DFT results

r2SCAN+rVV10 run on pristine RuAl(110), C atom (in C8H10O2Ru; bonded to 3 H and C; one of 2 alike) of reacted tricarbonyl(2,3-dimethylbutadiene)ruthenium (split into C8H10O2Ru (on Al and Ru) and CO (on Ru)), adsorbed at an areal density of 1.00/nm² (remark: other products may be lower) finished: shortest C–H bond length = 1.09 Å, largest bond length d(C–H) = 1.10 Å, carbon–carbon bond length = 1.50 Å, height relative to the topmost heavy atom of the surface before adsorption = 4.9 Å
transition-state theory on HSE06-D3(BJ)//r2SCAN+rVV10 run on amorphous SiO2 with 4.1 F per nm², reaction MoCl5 → MoCl4* + Cl*, 1.45 nm² cell, gas at 10 Pa (remark: r2SCAN+rVV10 missed its lab check on sticking probabilities; one patch of a glass that a learned potential made; the slab has a lower form; with estimated vibrations) finished: log10 of the site-normalised net rate (s⁻¹) at 150 °C, parallel reactions not considered = -25.7, log10 of the site-normalised net rate (s⁻¹) at 250 °C, parallel reactions not considered = -21.0, log10 of the site-normalised net rate (s⁻¹) at 350 °C, parallel reactions not considered = -17.8, log10 of the site-normalised net rate (s⁻¹) at 450 °C, parallel reactions not considered = -15.5
transition-state theory on rev-vdW-DF2//r2SCAN+rVV10 run on clean (110) surface of tungsten, reaction AlEt3 → AlEt2* + Et* (AlEt3 = triethylaluminium) at a full inhibitor layer of aniline (bound by aniline → C6H6N* + ½ H2; 2.0 per nm²), supercell area 1.48 nm², p_gas = 10 Pa (remark: not checked against measurements; with estimated vibrations) finished: log10 of the site-normalised net rate (s⁻¹) at 150 °C, parallel reactions not considered = 4.4, log10 of the site-normalised net rate (s⁻¹) at 250 °C, parallel reactions not considered = 4.3, log10 of the site-normalised net rate (s⁻¹) at 350 °C, parallel reactions not considered = 3.3
RPBE on r2SCAN+rVV10 geometries run on a shorted capacitor of tetragonal (P4mm) KNbO3 (001) between Co-ended CoAl(001) electrodes, 17 cation planes thick, ending in KO, CsCl-type CoAl strained to fit the film, abrupt single-domain model (remark: the same calculation in r2SCAN+rVV10 missed its lab check; sensitive to spin; carriers spilled into the film in r2SCAN+rVV10, so barriers and fields reflect a pinned band edge, not the interface; includes any change in the interface's bonding) finished: ferroelectric modulation of the electron barrier height (polarisation away from minus towards the electrode) = 0.68 eV
r2SCAN+rVV10 on rescaled rev-vdW-DF2 geometries run on inward diffusion of H at the Ir(111) surface, 1.7 H atoms/nm², from its most stable site up to 2.15 Å deep to that 2.15 to 4.3 Å deep finished: effective barrier for the overall process, ZPE not included = 0.37 eV
optB88-vdW//rev-vdW-DF2 run on SiH2I adsorbed on Ru/Si-terminated CsCl-type RuSi(110) (remark: the same calculation in rev-vdW-DF2 missed its lab check) finished: E_form (ref. SiH4(g), HI(g), H2(g)) = -2.26 eV
HSE06 on r2SCAN geometries run on InGaZnO4 (amorphous, quench rate = 3 K/ps), Zn atom (neighbours O at 1.90, 1.90 and 2.02 Å; nearest metal Zn at 3.00 Å; 1.75 Å from the defect) at an O vacancy (charge +1; the missing O was bonded to 2 In, 1 Ga and 1 Zn; nearest metals Zn at 1.8 Å, In at 2.0 Å, Ga at 2.1 Å, In at 3.1 Å and Ga at 3.6 Å) (remark: a learned potential made the glass; it may ionize in a larger cell; this form is never the stable one in HSE06) finished: s-channel spin population in the atom's projector augmented-wave sphere = 0.021 electrons, spin-up minus spin-down p occupancy of the atom's PAW sphere = 0.031 electrons, d component of the site-projected spin magnetisation (PAW sphere) = 0.020 electrons
ωB97X-V run on reactant complex of the gas-phase oxidative addition Ru(cymene) + SiH2Cl2 → RuH(SiHCl2)(cymene), triplet; cymene: p-cymene finished: Σq_Hirshfeld (atoms of reactant 1) = 0.05 e, spin density summed over the first reactant's atoms = 2.00
r2SCAN+rVV10 run on Hf(OMe)4 adsorbed on Ru(0001), with a quarter layer of O in hcp hollows (2×2), associative (non-dissociative) adsorption at 0.99 nm⁻² finished: E_def(surface) = 0.37 eV, adsorbate distortion energy = 1.77 eV, interaction energy of the deformed adsorbate and surface = -5.02 eV, E_ads,nl (nonlocal dispersion part of the adsorption energy) = -1.01 eV
r2SCAN + SOC run on calcium nickel nitride [P4_2/mmc] (remark: not checked against measurements) finished: a-axis ρ₀λ figure of merit in the constant-mean-free-path approximation = 9.45 ×10⁻¹⁶ Ω m², resistivity–mean free path product for transport along c, constant-λ approximation = 360 ×10⁻¹⁶ Ω m², direction-averaged ρ₀λ product (constant mean free path approximation) = 14.0 ×10⁻¹⁶ Ω m²
r2SCAN meta-GGA run on anatase (titania), iron on the titanium site, ground-state structure at each charge state q (remark: the supercell may bias an open shell's anisotropy; not checked against measurements) finished: P_min (q = 0), lowest principal value of the elastic dipole tensor Pij (P > 0 for expansion) = -3.1 eV, P2 (q = 0), elastic dipole tensor eigenvalue with P1 ≤ P2 ≤ P3 (positive for expansion) = 0.4 eV, highest principal component of the elastic dipole tensor, P_max (charge state 0, positive for expansion of the host) = 0.4 eV
HSE06 hybrid DFT run on C-doped monoclinic Hf0.5Zr0.5O2 (P21/c) with 12.5% of cation sites substituted, no applied stress, one SQS realization with cell contents Hf14Zr14C4O64 (remark: not checked against measurements) finished: shortest lattice parameter of the pseudocubic cell = 5.136 Å, second-longest pseudocubic lattice parameter = 5.209 Å, longest pseudocubic lattice constant = 5.339 Å
PBE0-D3(BJ)//ωB97X-D3(BJ) run on encounter complex of RhCl(PF3)2 and CH3OH en route to the oxidative-addition product RhH(CH3O)Cl(PF3)2 in the gas phase, S = 0 (remark: not checked against measurements) finished: enthalpy change from the free reactants at 298 K = -108.3 kJ mol⁻¹
dielectric-dependent range-separated hybrid r2SCAN run on Sn_Mo+V_S defect complex in free-standing 2H-MoS2 single layer finished: most positive stable charge state = 1 e, lowest stable charge state = -2 e
DD-PBE0 run on one N atom replacing one O atom in amorphous In-Ga-Zn oxide (In:Ga:Zn atomic ratio 1:4:1), O site, originally CN = 3 with r(O–Ga) = 1.88, 1.89, 2.00 Å, EC − EF = 0, w.r.t. ½N2 and ½O2 (remark: a learned potential made the glass; not checked against measurements, and a related check on crystals missed; one site in one model; may include the glass's own relaxation; includes a lasting rearrangement of the glass) finished: E^f (q = +1) = 6.87 eV
RPBE ΔSCF on r2SCAN+rVV10 geometries run on TiN(111) slab capped by a complete O plane in place of the next N plane, with one O–H bond per three capping O atoms, O atom (in C5H14AlO; bonded to H, C and Al; donating an H bond to O) of reacted AlMe2(OiPr) (turned into C5H14AlO (with H from the slab, on O)), adsorbed at an areal density of 1.08/nm² (remark: not checked against measurements; an idealized termination; other products may be lower; the hole is probably overscreened in this small cell) finished: core-level O 1s binding-energy shift (relative to O bonded to C and Al in gaseous AlMe2(OiPr), after adding the adsorbate-free surface's work function) = 0.31 eV
r2SCAN+rVV10 with HSE06 band edges run on In4AsP3 [P-43m], interstitial F, an ordered alloy (remark: a lower state may be missing) finished: highest stable charge state = 0.00 e, minimum stable charge state = -1 e
r2SCAN meta-GGA run on cubic Sc2O3 [Ia-3], B migration by the interstitial mechanism, path: the lowest for long-range travel, charge +3 (remark: a rival form or path lies close; not checked against measurements) finished: migration volume ΔVm = ∂Em/∂P = -2.3 Å3, rate of change of the diffusion barrier with equibiaxial tensile strain in the (001) plane, lowest value over orientations = -78 meV/%, rate of change of the diffusion barrier with equibiaxial tensile strain in the (001) plane, highest value over orientations = 112 meV/%, lower limit over orientations of the slope of hopping barrier versus tensile strain, uniaxial loading along [110] = -39 meV/%, max. dE_m/dε over orientations (uniaxial stress ∥ [110], tensile ε > 0) = 107 meV/%
r2SCAN+rVV10 with PBEsol's Born charges and ε∞ run on perovskite CaTiO3 with 7 Ti replaced by Hf in a supercell of 8 formula units, one SQS supercell relaxed to zero stress, P-1 symmetry, apc ≤ bpc ≤ cpc, monodomain, fixed-strain response at T = 0 K (remark: not checked against measurements; r2SCAN+rVV10 overestimates undoped CaTiO3's permittivity) finished: differential permittivity along a averaged over fields from −1 to +1 MV/cm = 46.3, dielectric polarisation induced along a by a 1 MV cm⁻¹ field = 4.01 μC/cm², a-axis stored energy density U at 1 MV/cm = 1.98 J/cm³
PBE0-D3(BJ)//ωB97X-D3(BJ) run on gaseous TaFCl⁺, triplet, cation of: chlorofluorotantalum (remark: the singlet is spin-contaminated, so the true gap is probably about twice this) finished: singlet–triplet electronic energy gap (ES − ET) = 0.22 eV
RPBE//r2SCAN+rVV10 run on 4H-SiC(0001), with one OH on each top Si atom, after replacing 1.0 OH per nm² by F, 0.98 nm² cell (remark: on the hexagonally stacked one of this polytype's two terraces; r2SCAN+rVV10 missed its lab check on level shifts; the starting surface has a lower form) finished: ΔE_vac vs. the unmodified surface (referenced to the potential deep in the slab) = 0.11 eV
r2SCAN+rVV10 run on a free-standing (100) film of 8 cation layers cut from tetragonal (P42/nmc) HfO2, indexed on a 3.6 × 3.6 × 5.2 Å cell, with 3 H2O taken up on each face per 37 Å² cell (remark: not checked against measurements; it may have no barrier to the lower form; only metastable) finished: cation sublattice layer spacing L1–L2 (L1 at the surface, both faces averaged) = 1.501 Å, cation sublattice layer spacing L2–L3 (L1 at the surface, both faces averaged) = 1.979 Å, cation sublattice layer spacing L3–L4 (L1 at the surface, both faces averaged) = 1.683 Å, cation sublattice layer spacing L4–L5 (L1 at the surface, both faces averaged) = 1.870 Å
transition-state theory on optB88-vdW//r2SCAN+rVV10 run on amorphous Ta2O5 with 4.7 OH per nm², reaction C4H12NSi* + H2O → C4H13NOSi + H* at a full inhibitor layer of bis(dimethylamino)dimethylsilane (bound by SiMe2(NMe2)2 + H* → SiC4H12N* + C2H7N; 3.1 per nm²), 1.27 nm² cell, gas at 10 Pa (remark: r2SCAN+rVV10 missed its lab check on layers' densities and losses; a higher saddle may lie on the way; one patch of a glass that a learned potential made; the loss may only thin the layer; the slab has a lower form; with estimated vibrations) finished: log10 of the site-normalised net rate (s⁻¹) at 150 °C, parallel reactions not considered = -12.4, log10 of the site-normalised net rate (s⁻¹) at 250 °C, parallel reactions not considered = -10.0, log10 of the site-normalised net rate (s⁻¹) at 350 °C, parallel reactions not considered = -8.4, log10 of the site-normalised net rate (s⁻¹) at 450 °C, parallel reactions not considered = -7.2
r2SCAN meta-GGA run on beta-trisilicon tetranitride, silicon–boron complex (Si_N–B_Si), charge +2, C1 symmetry, local vibrational mode: the highest of 2, mainly a stretch of N-B finished: ¹¹B→¹⁰B isotope shift of the harmonic frequency for the defect's B atom = 35.5 cm-1, isotopic shift in harmonic frequency on replacing ¹⁴N with ¹⁵N at a site 1.44 Å from the defect's B = -11.5 cm-1